Computed values

According to r2SCAN, a neutral S vacancy in sulvanite Cu3NbS4 in P-43m (S-rich) has an E_form of 4.11 eV.

At the r2SCAN level, a neutral cobalt monovacancy in CoIr7 in Fm-3m, no. 225 (Co-rich) shows an E_form of 1.55 eV.

According to r2SCAN, a neutral manganese monovacancy in HfMn in Fd-3m, no. 227 (site 16c at 0 0 0, Mn-rich) has an E_form of 2.20 eV.

According to r2SCAN+rVV10, a neutral tantalum monovacancy in Ta2Se in P4/nmm, no. 129 (site 2c at 0.25 0.25 0.76, Ta-rich) has an E_form of 0.67 eV.

According to r2SCAN, a neutral cadmium monovacancy in BeCdSn2P4 in I-4, no. 82 (Cd-rich) has an E_form of 3.07 eV.

According to r2SCAN, a neutral Sr vacancy in Sr2GaSbO6 in I4/m (Sr-rich) has an E_form of 9.87 eV.

According to r2SCAN, a neutral calcium monovacancy in CaY2O4 in Fd-3m, no. 227 (Ca-rich) has an E_form of 10.55 eV.

At the r2SCAN level, a neutral vanadium monovacancy in ZrV2O7 (zirconium pyrovanadate) in Pa-3, no. 205 (V-rich) shows an E_form of 12.08 eV.

At the r2SCAN level, a neutral Sr vacancy in SrNb4O11 in P6322 (Sr-rich) shows an E_form of 10.70 eV.

At the r2SCAN level, a neutral oxygen monovacancy in RuIr3O8 in Immm, no. 71 (site 4j at 0.5 0 0.31, O-rich) shows an E_form of 3.71 eV.

At the r2SCAN level, a neutral chromium monovacancy in beta-potassium chromate(VI) (Cr-rich) shows an E_form of 10.24 eV.

At the r2SCAN level, a neutral Al vacancy in Rh2Al9 in P21/c (site 2a at 0 0 0, Al-rich) shows an E_form of 1.43 eV.

At the r2SCAN level, a neutral vanadium monovacancy in Mn2VAl in Fm-3m, no. 225 (V-rich) shows an E_form of 2.48 eV.

At the r2SCAN level, a neutral iron monovacancy in FeMo3S4 in P-1, no. 2 (Fe-rich) shows an E_form of 0.17 eV.

According to r2SCAN, a neutral silicon monovacancy in VSiP in C2/m, no. 12 (Si-rich) has an E_form of 0.51 eV.

At the r2SCAN+rVV10 level, a neutral O vacancy in C20H24CuN18O8 in P-1 (site 2i at 0.23 0.55 0.92, O-rich) shows an E_form of 1.48 eV.

According to r2SCAN, a neutral yttrium monovacancy in B2 YIr (Y-rich) has an E_form of 4.37 eV.

At the r2SCAN level, a neutral silicon monovacancy in La4Si7 in C2/m, no. 12 (site 8j at 0.12 0.25 0.96, Si-rich) shows an E_form of 0.22 eV.

At the r2SCAN level, a neutral titanium monovacancy in Ba5Ti2N6 in P-1, no. 2 (site 2i at 0.45 0.65 0.31, Ti-rich) shows an E_form of 6.73 eV.

At the r2SCAN level, a neutral indium monovacancy in ordered In0.125Al0.875N in Cm, no. 8 (In-rich) shows an E_form of 5.65 eV.

According to r2SCAN, a neutral S vacancy in Nb14S5 in Pnma (site 4c at 0.29 0.25 0.08, S-rich) has an E_form of 3.13 eV.

At the r2SCAN level, a neutral zinc monovacancy in zinc orthosilicate-III in Pnma, no. 62 (Zn-rich) shows an E_form of 7.23 eV.

According to r2SCAN, a neutral Zn vacancy in spinel ZnGa2O4 in Fd-3m (Zn-rich) has an E_form of 7.44 eV.

According to r2SCAN, a neutral oxygen monovacancy in post-perovskite CaRhO3 (site 8f at 0 0.37 0.55, O-rich) has an E_form of 3.11 eV.